Calculated properties

Within DFT (r2SCAN), an In atom (bonded to 4 O and 1 H; to 5 O without the defect; 1.89 Å from the defect) at an O vacancy holding one H (charge -1; as H on metal; the missing O was bonded to 3 In and 1 Ga; nearest metals Ga at 1.6 Å, In at 2.2 Å, In at 2.4 Å, In at 2.5 Å and Ga at 3.4 Å) in amorphous In-Ga-Zn oxide (In:Ga:Zn = 2:1:2) (remark: such values missed their lab check, which had only other elements; a learned potential made the glass; the structure isn't a minimum in HSE06; it may ionize in a larger cell; metals trap two of the electrons, and in HSE06 such forms are almost never as stable as charge +1) is found to have a ¹¹⁵In NQCC (C_Q) of 184 MHz and a quadrupolar asymmetry of 0.81.
Within DFT (PBEsol), B2 ruthenium aluminide (Pm-3m, No. 221) (r2SCAN structure) is found to have a ρ₀λ figure of merit in the constant-mean-free-path approximation of 5.56 ×10⁻¹⁶ Ω m².
Within a collision-limit estimate on PBE0-D3(BJ), the gas-phase reaction ReCp(CO)2(CNMe) → ReCp(CO)(CNMe) + CO (CNMe: methyl isocyanide) (remark: not checked against measurements; a ground state's spin is unsure) is found to have an upper-bound log10 k(p→∞) at 200 °C, with k in s⁻¹ of -16.3, an upper-bound log10 k(p→∞) at 300 °C, with k in s⁻¹ of -10.3 and an upper-bound log10 k(p→∞) at 400 °C, with k in s⁻¹ of -6.2.
Cd on Si's site in zinc-blende GeSi (F-43m) was studied in r²SCAN with HSE06 band edges (remark: a charge may not be stable; a further charge may be stable), where its lowest stable defect charge state equals -2 e.